| Crystal | Case | Method | Remark | Change in n-type Schottky barrier height, ΔSBH_n (positive with rising EWF) [eV] |
|---|---|---|---|---|
| O vacancy in a stack of orthorhombic Hf0.5Zr0.5O2 between W(001) electrodes with 6.0 more O per nm² | site bound to 2 Hf and 1 Zr in the o-Hf0.5Zr0.5O2 layer, 3.9 Å away from the electrode's terminating plane at interface 2, defect density 7.5 × 10¹³ cm⁻² | r2SCAN | one site in one model; includes a wider rearrangement of the stack; only its sign was checked against measurements | 0.04 |
| interstitial boron in a stack of amorphous Al2O3 sandwiched between Mo(110) electrodes | N = 8.9×10¹³ cm⁻², 1.6 Å from the electrode's outermost plane at interface 1 | PBEsol | one site in one model; includes a wider rearrangement of the stack; another form of the defect shifts it differently; only its sign was checked against measurements | -0.15 |
| oxygen vacancy in an O-excess (1.1 nm⁻²) stack of amorphous SiO2 between Ru(0001) electrodes | interface 1, 2.0 Å from the electrode's outermost plane, site bonded to 1 Ru and 1 Si, 10.5×10¹³ /cm² | PBEsol | one site in one model; only its sign was checked against measurements | 0.11 |
| O_i in an m-HfO2(001) stack with TaC(001) electrodes on both sides | in the electrode, 3.9 Å from interface 2, 7.5×10¹³ cm⁻² | r2SCAN | one site in one model; only its sign was checked against measurements | -0.01 |
| Nb on Hf's site in a stack of amorphous HfO2 between Ru(0001) electrodes | 2.5 Å from the electrode's outer plane at interface 1, at a site bonded to 5 O + 3 Ru, 10.5×10¹³ per cm² | r2SCAN | one site in one model; only its sign was checked against measurements | 0.13 |
| interstitial O in a stack of amorphous HfO2 between TiN(111) electrodes with 5.2 more O per nm² | 1.3 Å from the electrode's outer plane at interface 2, 8.6×10¹³ per cm² | LAK | one site in one model; the defect moves or rebonds away from this site; includes a wider rearrangement of the stack; only its sign was checked against measurements | 0.39 |
| oxygen interstitial in a TaN(001)/amorphous HfO2/TaN(001) sandwich with 4.8 additional oxygen atoms per nm² | N = 8.0×10¹³ cm⁻², 2.2 Å from the electrode's outermost plane at interface 1 | HSE06 | one site in one model; only its sign was checked against measurements | 0.13 |
| Cl replacing O in the Ti3AlC(001)/m-HfO2(001)/Ti3AlC(001) MIM stack | interface 1, 2.2 Å from the electrode's outermost plane, site bonded to 2 Hf and 1 Ti, 7.5×10¹³ /cm² | HSE06 | one site in one model; the defect moves or rebonds away from this site; another form of the defect shifts it differently; run without spin; only its sign was checked against measurements | -0.01 |
| La on Al's site in a stack of amorphous Al2O3 between TaN(001) electrodes with 4.8 more O per nm² | 2.6 Å from the electrode's outer plane at interface 1, at a site bonded to 4 O, 8.0×10¹³ per cm² | LAK | one site in one model; includes a wider rearrangement of the stack; only its sign was checked against measurements | 0.35 |
| O vacancy in a stack of amorphous Al2O3 sandwiched between TiN(001) electrodes | interface 1, 2.2 Å from the electrode's outermost plane, site bonded to 3 Al and 1 Ti, 8.6×10¹³ /cm² | PBEsol | one site in one model; includes a wider rearrangement of the stack; only its sign was checked against measurements | 0.05 |
| oxygen interstitial in a TaN(001)/amorphous SiO2/TaN(001) sandwich with 4.0 additional oxygen atoms per nm² | N = 8.0×10¹³ cm⁻², 2.1 Å from the electrode's outermost plane at interface 2 | PBEsol | one site in one model; only its sign was checked against measurements | 0.19 |
| interstitial H in a stack of monoclinic HfO2(010) between W(110) electrodes | 2.0 Å from the electrode's outer plane at interface 1, 9.4×10¹³ per cm² | r2SCAN | one site in one model; only its sign was checked against measurements | 0.01 |
| La substituting for Mo in an amorphous SiO2 capacitor with Mo(110) electrodes and 1.8 additional O atoms per nm² | interface 1, 1.6 Å from the electrode's outermost plane, site bonded to 6 Mo and 2 O, 8.9×10¹³ /cm² | HSE06 | one site in one model; the defect moves or rebonds away from this site; includes a wider rearrangement of the stack; only its sign was checked against measurements | -0.61 |
| N vacancy in a stack of amorphous Ta2O5 sandwiched between TiN(001) electrodes | electrode surface layer at interface 1, local coordination 1×Ta + 5×Ti, areal concentration 8.6×10¹³ cm⁻² | r2SCAN | one site in one model; the oxide holds a little charge at the Fermi level; only its sign was checked against measurements | -0.01 |
| a Ti vacancy in a stack of orthorhombic Hf0.5Zr0.5O2 between TiN(111) electrodes with 5.6 more O per nm² | 2.3 Å inside the electrode from interface 1, at a site bonded to 6 N, 6.3×10¹³ per cm² | LAK | one site in one model; the oxide holds a little charge at the Fermi level; only its sign was checked against measurements | 0.02 |
| interstitial H in a stack of amorphous HfO2 between Pt(111) electrodes | 3.0 Å inside the electrode from interface 1, 9.9×10¹³ per cm² | HSE06 | one site in one model; run without spin; only its sign was checked against measurements | 0.02 |
| Al on Hf's site in a stack of monoclinic HfO2(010) between Mo(110) electrodes | 2.9 Å from the electrode's outer plane at interface 1, at a site bonded to 1 Mo + 5 O, 9.4×10¹³ per cm² | HSE06 | one site in one model; includes another atom's leaving its site; only its sign was checked against measurements | -0.02 |
| Al substituting for W in an amorphous Al2O3 capacitor with W(110) electrodes and 6.2 additional O atoms per nm² | electrode surface layer at interface 1, local coordination 2×O + 6×W, areal concentration 8.8×10¹³ cm⁻² | r2SCAN | one site in one model; includes a wider rearrangement of the stack; another form of the defect shifts it differently; only its sign was checked against measurements | 0.66 |
| oxygen vacancy in Pt(111)/a-ZrO2/Pt(111) stack | interface 2, 2.1 Å from the electrode's outermost plane, site bonded to 1 Pt and 3 Zr, 9.9×10¹³ /cm² | LAK | one site in one model; includes a wider rearrangement of the stack; run without spin; only its sign was checked against measurements | -0.15 |
| an N vacancy in a stack of monoclinic ZrO2(010) between TiN(001) electrodes | in the electrode's outer plane at interface 1, at a site bonded to 5 Ti, 9.2×10¹³ per cm² | r2SCAN | one site in one model; the oxide holds a little charge at the Fermi level; only its sign was checked against measurements | -0.07 |
| interstitial O in a stack of amorphous SiO2 between TiN(001) electrodes with 1.7 more O per nm² | 2.0 Å from the electrode's outer plane at interface 1, 8.6×10¹³ per cm² | LAK | one site in one model; only its sign was checked against measurements | 0.38 |